DFT results

Formula	System	Method	Remark	Passivation reaction energy (negative if exothermic) exchanging atoms with black P and Si (Fermi level at mid-gap of Si0.5Ge0.5) [eV]
SiO2 on Si0.5Ge0.5(001) pseudomorphic to Si	Si dangling bond (backed by two Si and one Ge, a centre of the Pb family) with P in place of the Si near the interface, in the Si0.5Ge0.5, 0.9 Å away from interface 1	HISS	one site in one model; not checked against measurements	-1.60